Computed values

r²SCAN on HSE06 geometries run on diamond cubic Si, substitutional Rh atom (Rh_Si), charge 0, spin 1/2, about C3v symmetry, nucleus: Si with 4 Si at 2.35 to 2.36 Å, 6.06 Å from the atom with the most spin, mean of 3 alike (remark: sensitive to the k-mesh; the isotropic part lacks core polarization) finished: isotropic HFCC of ²⁹Si = -38.0 MHz, anisotropic HF interaction constant b for ²⁹Si (defined by A∥ = a + 2b) = -4.98 MHz